Simulation summary

When Pb3Mg2S3Se2 (R-3m, #166) is calculated with GGA-PBEsol, the hole mass (harmonic mean over directions) is 0.230 m_e, the shear modulus (Hill average) is 31.65 GPa, the Young's modulus (Hill average) is 81.30 GPa, the elastic constant C11 is 97.09 GPa and the elastic constant C12 is 40.53 GPa.

We ran optPBE-vdW on Ca2Sr2SiGe (Imma, #74) and found that its hole mass (harmonic mean over directions) is 0.340 m_e, its shear modulus (Hill average) is 19.56 GPa, its Young's modulus (Hill average) is 48.97 GPa, its highest zone-centre vibration of the computed cell is 245.9 cm⁻¹, its energy of mixing from SrCaGe and SrCaSi in the P4/nmm structure is 0.176 meV/atom and its Poisson's ratio (Hill average) is 0.251.

We ran BEEF-vdW on BaScAuTe3 (barium scandium gold telluride) (Cmcm, #63) (remark: doubtful: the gap is so narrow that the bands may be inverted) and found that its hole mass (harmonic mean over directions) is 0.248 m_e.

When TiGa2F8 (C2/m) is calculated with LDA, the hole mass (harmonic mean over directions) is 1.058 m_e.

We ran vdW-DF2 on W2SeTe3 (P21/m) and found that its hole mass (harmonic mean over directions) is 1.355 m_e.

We ran HSE06+D3 on ScSCl (Pmmn, #59) (remark: doubtful) and found that its hole mass (harmonic mean over directions) is 0.636 m_e.

We ran r²SCAN on SrZn2F6 (strontium zinc fluoride) (P-31m, #162) (remark: doubtful) and found that its hole mass (harmonic mean over directions) is 5.068 m_e.

We ran r²SCAN on TlThTe2Br (P2_1/m, #11) and found that its hole mass (harmonic mean over directions) is 0.672 m_e.

When a freestanding sheet of AgNCO (P2_1/m, #11) (1 ML) is calculated with rVV10, the hole mass (harmonic mean over directions) is 1.030 m_e.

We ran TASK on ZnAgAsO4 (I-4, #82) (remark: doubtful) and found that its hole mass (harmonic mean over directions) is 2.318 m_e.

When InSb3S6 (Cmc2_1, #36) is calculated with LDA, the hole mass (harmonic mean over directions) is 1.078 m_e.

We ran rSCAN on LiCuAg2Cl4 (lithium copper silver chloride) (I-42m, #121) (remark: doubtful) and found that its hole mass (harmonic mean over directions) is 3.383 m_e.

When LiGeBiTe3 (P3m1) is calculated with LDA, the hole mass (harmonic mean over directions) is 0.332 m_e.

When KTiO6I (P312) is calculated with GGA-PBEsol (remark: doubtful), the hole mass (harmonic mean over directions) is 5.221 m_e.

We ran r2SCAN-L on Cu2InAlTe4 (I-4) and found that its hole mass (harmonic mean over directions) is 0.239 m_e.

We ran MS1 on Pb4BaTe2S3 (Imm2, #44) and found that its hole mass (harmonic mean over directions) is 0.160 m_e.

We ran GGA-PBEsol on K3F2Br (Immm, #71) (remark: doubtful) and found that its hole mass (harmonic mean over directions) is 1.418 m_e.

When Ca3Ba3As4P2 (R32, #155) is calculated with r²SCAN, the hole mass (harmonic mean over directions) is 0.709 m_e, the shear modulus (Hill average) is 26.30 GPa, the Young's modulus (Hill average) is 65.71 GPa, the energy of mixing from BaCaAs2 and BaCaP2 in the P-6m2 structure is 7.728 meV/atom, the Poisson's ratio (Hill average) is 0.249 and the longitudinal speed of sound in a polycrystal is 4.425 km/s.

We ran r2SCAN+D4 on Au3Ba6SbAs2 (Immm, #71) (remark: doubtful) and found that its hole mass (harmonic mean over directions) is 0.578 m_e.

When PbThI2Br4 (Cc, #9) is calculated with MS1, the hole mass (harmonic mean over directions) is 0.739 m_e.

We ran r²SCAN on LaY3Hf4O14 (R-3m) (remark: doubtful) and found that its hole mass (harmonic mean over directions) is 0.845 m_e.

We ran GFN1-xTB (tight binding) on SiC (Cmc2_1, #36) and found that its hole mass (harmonic mean over directions) is 0.923 m_e. Measurements on SiC (α, P63mc) find a hole mass of 1 m_e (weighted average).

When Sc2O2ClBr (Pmm2, #25) is calculated with r2SCAN+D3(BJ)-ATM (remark: doubtful), the hole mass (harmonic mean over directions) is 1.724 m_e.

When Al4InAs4Sb (Cm, #8) is calculated with optPBE-vdW, the hole mass (harmonic mean over directions) is 0.190 m_e.

When MgK2GeS4 (C2, #5) is calculated with r2SCAN+D3(BJ) (remark: doubtful), the hole mass (harmonic mean over directions) is 1.661 m_e.

We ran TASK on AgNaTeI6 (R3, #146) (remark: doubtful) and found that its hole mass (harmonic mean over directions) is 2.794 m_e.

We ran GLLB-SC on Ru4Si3Ge3 (C222, #21) (remark: doubtful: the gap is so narrow that the bands may be inverted) and found that its hole mass (harmonic mean over directions) is 0.299 m_e.

When NaBeP (P-6m2) is calculated with LDA, the hole mass (harmonic mean over directions) is 0.586 m_e.

We ran GGA-PBEsol on Zn2HgMgSe2S2 (Cm, #8) and found that its hole mass (harmonic mean over directions) is 0.383 m_e, its shear modulus (Hill average) is 20.90 GPa, its Young's modulus (Hill average) is 56.17 GPa, its highest zone-centre vibration of the computed cell is 351.2 cm⁻¹, its energy of mixing from MgHgZn2Se4 and MgHgZn2S4 in the Cm structure is -0.958 meV/atom and its Poisson's ratio (Hill average) is 0.344.

When Mg3HfTi2N6 (C2/m) is calculated with WC, the hole mass (harmonic mean over directions) is 0.417 m_e.

We ran r²SCAN on BaScCuTe3 (barium scandium copper telluride) (P2_1/m, #11) and found that its hole mass (harmonic mean over directions) is 0.472 m_e.

We ran GGA-PBEsol on Al3As2Sb (P63mc) and found that its hole mass (harmonic mean over directions) is 0.248 m_e, its shear modulus (Hill average) is 33.94 GPa, its Young's modulus (Hill average) is 86.58 GPa, its elastic constant C11 is 113.6 GPa and its elastic constant C12 is 43.65 GPa.